Simulation summary

compound, space group, case, method, remark, result
Al8Mo3, #12, -, PBEsol + Boltzmann transport, "the same calculation in r2SCAN missed its lab check; it has a gap in HSE06, so may be no metal", "electron–phonon-limited resistivity ρxx(373 K) along a 217 uOhm cm; phonon-limited electrical resistivity along the b axis at 373 K, ρyy 386 uOhm cm; phonon-limited ρzz at T = 373 K 252 uOhm cm; phonon-limited resistivity at 373 K, xz component -57.6 uOhm cm; directionally averaged electron-phonon resistivity at 373 K 256 uOhm cm"
PdCd, P4/mmm, -, PBEsol + Boltzmann transport, the same calculation in r2SCAN missed its lab check, phonon-limited electrical resistivity along a at 373 K 5.26 uOhm cm; ρph along the c axis at 373 K 2.64 uOhm cm; directionally averaged electron-phonon resistivity at 373 K 3.95 uOhm cm
B19 MoPt, -, -, r2SCAN + Boltzmann transport, this method missed its lab check, "phonon-limited electrical resistivity along a at 373 K 20.4 uOhm cm; electrical resistivity due to phonon scattering at 373 K, current along b 17.8 uOhm cm; ρph along the c axis at 373 K 40.9 uOhm cm; directionally averaged electron-phonon resistivity at 373 K 23.1 uOhm cm"
SrAg5, #191, -, r2SCAN + spin-orbit coupling + Boltzmann transport, the same calculation in r2SCAN missed its lab check, phonon-limited electrical resistivity along a at 373 K 13.3 uOhm cm; ρph along the c axis at 373 K 6.01 uOhm cm; directionally averaged electron-phonon resistivity at 373 K 9.46 uOhm cm
Rh2Si, Pnma, -, r2SCAN + Boltzmann transport, this method missed its lab check; the mean free path is too short for Boltzmann transport to be reliable, "phonon-limited electrical resistivity along a at 373 K 74.8 uOhm cm; electrical resistivity due to phonon scattering at 373 K, current along b 80.3 uOhm cm; ρph along the c axis at 373 K 53.0 uOhm cm; directionally averaged electron-phonon resistivity at 373 K 67.1 uOhm cm"
Ti2SnC MAX phase, -, -, r2SCAN + Boltzmann transport, this method missed its lab check, phonon-limited electrical resistivity along a at 373 K 14.7 uOhm cm; ρph along the c axis at 373 K 36.7 uOhm cm; directionally averaged electron-phonon resistivity at 373 K 18.4 uOhm cm
SrCu2Si2, #139, -, r2SCAN + spin-orbit coupling + Boltzmann transport, the same calculation in r2SCAN missed its lab check, phonon-limited electrical resistivity along a at 373 K 15.2 uOhm cm; ρph along the c axis at 373 K 10.1 uOhm cm; directionally averaged electron-phonon resistivity at 373 K 13.0 uOhm cm
Ru2Si, #62, -, RPBE + Boltzmann transport, the same calculation in r2SCAN missed its lab check; the mean free path is too short for Boltzmann transport to be reliable, "phonon-limited electrical resistivity along a at 373 K 78.4 uOhm cm; electrical resistivity due to phonon scattering at 373 K, current along b 37.3 uOhm cm; ρph along the c axis at 373 K 66.7 uOhm cm; directionally averaged electron-phonon resistivity at 373 K 55.0 uOhm cm"
C49 TiSi2, Cmcm, -, PBEsol + Boltzmann transport, the same calculation in r2SCAN missed its lab check, "phonon-limited electrical resistivity along a at 373 K 16.7 uOhm cm; electrical resistivity due to phonon scattering at 373 K, current along b 45.0 uOhm cm; ρph along the c axis at 373 K 16.3 uOhm cm; directionally averaged electron-phonon resistivity at 373 K 20.9 uOhm cm"
RuSb, #62, -, r2SCAN + Boltzmann transport, this method missed its lab check; the mean free path is too short for Boltzmann transport to be reliable, "phonon-limited electrical resistivity along a at 373 K 125 uOhm cm; electrical resistivity due to phonon scattering at 373 K, current along b 44.7 uOhm cm; ρph along the c axis at 373 K 88.8 uOhm cm; directionally averaged electron-phonon resistivity at 373 K 72.1 uOhm cm"
Cu3Al, Pmmn, with the a axis shorter than b, r2SCAN + Boltzmann transport, this method missed its lab check, "phonon-limited electrical resistivity along a at 373 K 4.50 uOhm cm; electrical resistivity due to phonon scattering at 373 K, current along b 6.71 uOhm cm; ρph along the c axis at 373 K 6.68 uOhm cm; directionally averaged electron-phonon resistivity at 373 K 5.76 uOhm cm"
γ2′-AuCd, -, -, r2SCAN + Boltzmann transport, this method missed its lab check, "phonon-limited electrical resistivity along a at 373 K 8.67 uOhm cm; electrical resistivity due to phonon scattering at 373 K, current along b 10.5 uOhm cm; ρph along the c axis at 373 K 10.3 uOhm cm; directionally averaged electron-phonon resistivity at 373 K 9.75 uOhm cm"